Calculated properties

[r2SCAN] amorphous Ga-Zn oxide (Ga:Zn = 5:1), O atom (bonded to 2 Ga and 1 Zn; 2.54 Å from the defect) at an O vacancy holding one H (charge -1; as H on metal; the missing O was bonded to 2 Ga and 1 Zn; nearest metals Ga at 1.6 Å, Ga at 1.6 Å, Zn at 2.3 Å, Ga at 2.9 Å and Ga at 3.1 Å) (remark: such values missed their lab check; a learned potential made the glass; metals trap two of the electrons): quadrupole coupling C_Q of ¹⁷O = 4.86 MHz, field-gradient asymmetry η = 0.11
[r2SCAN] amorphous In-Ga oxide (In:Ga = 1:5), O atom (bonded to 3 Ga; 3.07 Å from the defect) at interstitial H (charge -1; as a hydroxyl; nearest metals Ga at 2.4 Å, Ga at 2.6 Å, Ga at 2.7 Å, Ga at 2.7 Å and Ga at 2.8 Å) (remark: such values missed their lab check; a learned potential made the glass; metals trap two of the electrons, and in HSE06 such forms are almost never as stable as charge +1): quadrupole coupling C_Q of ¹⁷O = 5.02 MHz, field-gradient asymmetry η = 0.22
[LAK on r2SCAN geometries] amorphous In-Ga-Zn-O (In:Ga:Zn = 5:1:6), O atom (bonded to 1 In and 3 Zn; 3.83 Å from the defect) at an O vacancy holding one H (charge -1; as H on metal; the missing O was bonded to 1 In and 2 Zn; nearest metals Zn at 1.9 Å, Zn at 2.0 Å, In at 2.4 Å, In at 2.7 Å and Zn at 2.8 Å) (remark: such values missed their lab check; a learned potential made the glass; metals trap two of the electrons, and in HSE06 such forms are almost never as stable as charge +1): quadrupole coupling C_Q of ¹⁷O = -1.60 MHz
[LAK on r2SCAN geometries] Ga-Zn-O in the amorphous phase (Ga:Zn at. ratio 2:1), O atom (bonded to 3 Ga; 2.62 Å from the defect) at an O vacancy holding one H (charge -1; as H on metal; the missing O was bonded to 2 Ga and 1 Zn; nearest metals Ga at 1.6 Å, Zn at 1.8 Å, Ga at 3.1 Å, Zn at 3.4 Å and Ga at 3.5 Å) (remark: such values missed their lab check; a learned potential made the glass; metals trap two of the electrons): quadrupole coupling C_Q of ¹⁷O = 4.23 MHz